At the DFT (LDA) level, YB6 in Pm-3m shows a lowest zone-center optical phonon frequency (negative if imaginary) of 112.4 cm⁻¹.